InAlP2, P-4m2 phase, with 1.56% of P replaced by Se (3.4 × 10^20 cm^-3) (ordered alloy, periodic array of neutral dopants, at the undoped r2SCAN lattice, no spin-orbit coupling) was studied in LAK on r2SCAN geometries (remark: not checked against measurements), where its number of free electrons per dopant atom equals 1. Se-doped Ge (Fd-3m, 3.12 at.% substitutional Se, 1.4×10²¹ cm⁻³) (periodic array of neutral dopants, at the undoped r2SCAN lattice, no spin-orbit coupling, conduction band edge taken at L) was studied in TASK on r2SCAN geometries (remark: not checked against measurements; its carriers are neither clearly free nor bound), where its calculated in-gap impurity band centroid above the valence band edge equals 0.92 eV, its calculated offset from the valence band maximum to the bottom of the in-gap dopant band equals 0.16 eV, its calculated upper edge of the dopant-induced band in the gap with respect to the valence-band maximum equals 1.18 eV, its filling fraction of the dopant-induced band in the gap equals 94 %, its fraction of the in-gap impurity band localized on Se equals 12 % and its contribution from the neighbours of Se to the impurity band in the band gap equals 42 %. Within LC-ωPBE-D3(BJ)/SMD//B3LYP-D4, the process CH3C(O)OOH + SiH2(OH)2 → CH3COOH + SiH(OH)3 in the aqueous phase (undissociated molecules at 1 mol/L in pure water, no explicit solvent) (remark: checked against only a few measurements) is found to have a Gibbs free energy of reaction at 25 °C of -453.4 kJ mol⁻¹. The reaction SiH4(g) + NH2* → NH(SiH3)* + H2(g) (exchange with a surface group; the molecule's Si atom gives one of its own H atoms to the leaving group, and takes the surface's) at a surface In atom on otherwise clean InN(10-10) surface (a neighbouring N bears H, 1.61 nm² cell) was studied in RPBE//r2SCAN+rVV10 (remark: not checked against measurements; the surface rearranged as it relaxed), where its reaction energy with both reactants and products at infinite separation equals -0.01 eV. An N atom (in C10H31N5Ta, which has no bond to the surface; bonded to 2 C and Ta; N-C 1.44 to 1.45 Å, N-Ta 2.02 Å) of reacted Ta(NMe2)5 (turned into C10H31N5Ta (with H from the slab, with no bond to the surface)) on Ru(0001) with 1 ML of H in fcc sites (coverage 0.99 per nm²) was studied in r2SCAN ΔSCF on r2SCAN+rVV10 geometries (remark: not checked against measurements; other products may be lower; the hole is probably overscreened in this small cell; a charge-transfer final state, so the main line may lie higher), where its core-level N 1s binding-energy shift (relative to N bonded to 2 C and Ta in gaseous Ta(NMe2)5, a mean over 5 such atoms, after adding the adsorbate-free surface's work function) equals 1.62 eV and its final-state (screening) part of the N 1s shift (relative to N bonded to 2 C and Ta in gaseous Ta(NMe2)5, a mean over 5 such atoms, after adding the adsorbate-free surface's work function) equals -1.18 eV. Within LAK on r2SCAN geometries, an O atom (bonded to 1 In and 2 Ga; 2.90 Å from the defect) at an O vacancy holding one H (charge +1; as H on metal; the missing O was bonded to 2 In and 2 Ga; nearest metals Ga at 1.9 Å, In at 2.3 Å, Ga at 2.4 Å, In at 2.5 Å and Ga at 3.4 Å) in a-In-Ga-O (cation ratio In:Ga = 3:1) (remark: such values missed their lab check; a learned potential made the glass; the structure isn't a minimum in HSE06; includes a lasting rearrangement of the glass) is found to have a ¹⁷O quadrupolar coupling constant C_Q of 3.46 MHz. One NO molecule in non-crystalline As2Se3 (at one cell's lowest site, centred 3.03 Å from the nearest atom of the undisturbed glass, closest contact N to As 2.83 Å) was studied in r2SCAN+rVV10 (remark: not checked against measurements; a learned potential made the glass; the search can miss sites where the gas takes an electron or reacts), where its insertion energy (from the gas phase, negative when bound) equals -0.34 eV and its zero-point energy correction to the solution energy equals 0.03 eV. F on Te's site in 2H-MoTe2 (P63/mmc) was studied in HSE06 hybrid DFT (remark: this method missed its lab check), where its (0/+1) level relative to the valence band maximum equals 0.50 eV and its (0/+1) level's depth below the conduction band minimum equals 0.70 eV. Within r2SCAN+rVV10, the reaction O-H* + GaCl3 → O-GaCl2* + HCl (first ligand exchange) on hydroxylated rutile SnO2(110) with terminal OH at 4.7 nm⁻² and bridging OH at 4.7 nm⁻² (1.29 nm² cell) (remark: not checked against measurements; other bonds change too; sensitive to the slab's thickness) is found to have a ΔE_ads before reaction (negative if bound) of -1.86 eV. Within r2SCAN on r2SCAN+rVV10 geometries, a C atom (in C7H11NTi; bonded to H, 2 C and Ti; one of 5 alike) of the adsorbed product of the step O-H* + O-Ti(C5H5)(NMe2)2* → (O)2Ti(C5H5)(NMe2)* + HNMe2 (earlier: TiCp(NMe2)3 binds at O-H and loses NMe2 as HNMe2) on TiO2(001) (anatase, hydroxylated, terminal OH at 4.7 nm⁻²) (coverage 0.78 per nm²) (remark: the real surface's full reconstruction is left out; the product may have lower forms) is found to have a Bader charge on C in the ground state of -0.21 e, a C Bader charge (core-hole state, incl. hole charge) of -1.28 e, an increase in the adsorbate's Bader electron population with the core hole (an overestimate of the charge transfer) of 0.21 and an initial-state C 1s CLS range over like atoms (max − min) of 0.26 eV. An O atom (neighbours Ga at 1.88 Å (which has 4 O), Zn at 2.07 Å (4 O), Zn at 2.10 Å (4 O), In at 2.17 Å (6 O)) in amorphous indium gallium zinc oxide with an atomic ratio of In:Ga:Zn = 2:1:3 (defect-free, quenched sample 2, 1 eV broadening, energy scale calibrated to ZnO's measured peak) was studied in r2SCAN with a full core hole (remark: not checked against measurements; a learned potential made the glass), where its O K-edge XAS peak cross-section (1st of 4 peaks) equals 1.16 Mb, its cross section at the 2nd of 4 maxima in the O K-edge NEXAFS equals 1.14 Mb, its O K-edge XANES peak cross-section (peak 3 of 4) equals 0.85 Mb and its O K-edge XAS peak cross-section (peak 4 of 4) equals 0.36 Mb. A substitutional Si impurity paired with a F interstitial defect in germanium (at the measured lattice, charge +1, C1 symmetry, atom: the defect's F, with 1 Si and 1 Ge as neighbours) was studied in r2SCAN meta-GGA, where its highest local vibrational mode (LVM) frequency with only this atom allowed to move equals 544 cm^-1, its Einstein wavenumber along the intermediate principal axis (all other atoms fixed) equals 149 cm^-1 and its lowest principal Einstein frequency of the atom with the rest of the lattice held fixed equals 97 cm^-1.